Calculated properties

At the HSE06+D3 level, Ti$_8$OsCu$_2$Te [No. 2] shows a volume of 15 A^3/atom.
According to DFT-r2SCAN, the (101) surface of VCo4 [I4/m] has an E$_{surf}$ of 2.8 J/m2.
According to r²SCAN+U, CuScF$_6$ [No. 8] has a bulk elastic modulus of 53 GPa.
At the DFT-r2SCAN level, SrCaRu$_2$Os$_2$As$_4$ [No. 21] shows a volume of 19 A^3/atom.
According to DFT-r2SCAN, the (100) surface of Mn2CuGa [P4/mmm] has an E$_{surf}$ of 1.5 J/m2.
According to DFT (LDA), CsCl-type PdIn has a net magnetization of 0.0 μB per atom.
According to DFT-r2SCAN, NiGa$_3$O$_3$ [No. 150] has an E$_f$ of -1.6 eV atom⁻¹.
According to DFT-r2SCAN, Al$_2$HfN$_3$ [No. 156] has an E$_f$ of -1.7 eV atom⁻¹.
At the DFT-r2SCAN level, the (101) CoRhSi surface [No. 62] shows an E$_{surf}$ of 2.3 J/m2.
At the DFT-HSE06 level, Sr$_2$NbMoO$_6$ [No. 127] shows a calculated bandgap of 0.0 eV.
According to r²SCAN+rVV10, AgAsSe$_3$ [No. 139] has a volume of 24 A^3/atom.
According to DFT-r2SCAN, Ba3Sc2N4 [Pnna] has a net magnetization of 0.0 μB per atom.